- C40 NbSi2 (P6222), (10-11) surface: r2SCAN workfunction 4.68 eV; vs experiment: NbSi2 (P6222): work function = 4.34 eV
- CuAu-ordered CuAlSe2 (P-4m2): r2SCAN+rVV10 mass density 4.84 g/cm³, decomposition energy (negative if stable) 12 meV per atom, cohesive energy E_c 4.05 eV per atom; vs experiment: CuAlSe2 (chalcopyrite, I-42d): density = 4.7 g/cm³
- Bi3Ti3LaKSb2 (C2/m): r2SCAN+rVV10 net spin moment 0.00 μB/atom
- Cs3K3Ge4O (P63mc): HSE06 calculated minimum vertical gap between the valence and conduction bands 1.73 eV, mass density 3.52 g/cm³, decomposition energy (negative if stable) 85 meV per atom
- RbHfAsS (P21/c): r2SCAN minimum swap energy ΔE_swap over pairs of unlike atoms 4.41 eV
- CoAlO3 (P21/c), (100) surface, on: cation: r2SCAN energy change upon H2O adsorption on a metal or metalloid ion -1.46 eV, energy change upon NH3 adsorption on a metal or metalloid ion -1.93 eV, relative energy of adsorption ΔE_ad(H2O) − ΔE_ad(NH3) at a surface metal or metalloid ion 0.47 eV
- Ga3PtNi2 (Cmmm), hydrogen in an interstitial position (H(i)): r2SCAN (remark: in a cell of 12 atoms) binding energy of a single interstitial H atom -0.55 eV, relaxation volume of one H interstitial 1.0 Å³
- CaSrLi3PN4 (P21): HSE06 calculated minimum vertical gap between the valence and conduction bands 3.75 eV, calculated fundamental gap including spin–orbit effects 3.69 eV
- Au4Pt7Mg3 (Cmmm): r2SCAN mass density 16.61 g/cm³, decomposition energy (negative if stable) 6 meV per atom, cohesive energy E_c 4.68 eV per atom, DOS at E_F 0.53 per eV per atom
- Al5O10As (P-1): r2SCAN V/N 9.7 A^3/atom
- Hf5Ge3B (P63/mcm), (0001) slab: PBEsol E_surf 2.16 J/m²
- IrOs2W (Cmcm): r2SCAN net spin moment 0.00 μB/atom